We ran r2SCAN on PbSn3S3Se [Cm] (remark: doubtful: the cell and its end members may not have kept one structure) and found that its E_mix (ref. Pb4S3Se and Sn4S3Se, both C2/m) is -2.914 meV per atom.